Pt3Si (Pnma), Co substituting for Pt (site 2 of 2), 1 in 24 | DFT (PBEsol) | substitutional energy: 0.6 eV
CoY$_3$Te (#11), (010) face, 3.9 Å thick | HSE06 hybrid DFT | D(E) averaged from about 0.2 eV below to about 0.2 eV above E$_F$: 0.592 states/eV per atom
Al$_2$Nb$_3$ZrC$_2$ (#156) | DFT (PBEsol) | C$_{33}$: 283.6 GPa | C$_{44}$: 130.5 GPa | ν$_H$: 0.225 | longitudinal wave velocity of the polycrystalline aggregate: 7.167 km/s | polycrystalline transverse sound velocity: 4.272 km/s | Debye temperature derived from elastic moduli: 571.9 K
Zr$_3$GeN (#63) | HSE06 hybrid DFT | D(E) averaged from about 0.4 eV below to about 0.4 eV above E$_F$: 0.349 states/eV per atom